Computed values

According to r²SCAN, AlSiCN [P3m1] has a G-modulus of 157 GPa and a modulus of elasticity of 380 GPa.